compound & symmetry & case & theory & remark & result \\
\hline
W2VAlO8 & P2/c & (111) surface, 2 O termination above 2 O and 2 O & r2SCAN+U & - & surface formation energy 1.2 J m-2 \\
C-type Dy2O3 & - & Fe(i) defect & r2SCAN with HSE06 band edges & further charges may be stable & zero-phonon line energy E_ZPL for capture of a hole by the defect with charge +1 2.81 eV; dFC (hole capture, initial charge state +1) 0.95 eV; average phonon energy for hole capture in charge state +1 48 meV; lower bound on the Huang–Rhys factor S for hole capture in charge state +1 19.7; classical hole capture barrier (q = +1) 0.90 eV; peak emission energy Eem for hole capture at charge +1 (if radiative) 1.86 eV \\
4H-SiC & P63mc & interstitial H next to interstitial N & HSE06 & - & spin magnetic moment in the +1 charge state 1 μ_B; spin magnetic moment in the 0 charge state 0 μ_B \\
α-quartz GeO2 & P3121 & nearest-neighbor Y(Ge)–V(O) pair & HSE06 & the host may rearrange around Y_Ge–v_O(-1) & transition level ε(1+/1-) measured from the VBM 3.67 eV; transition level ε(1+/1-) measured down from the CBM 1.80 eV \\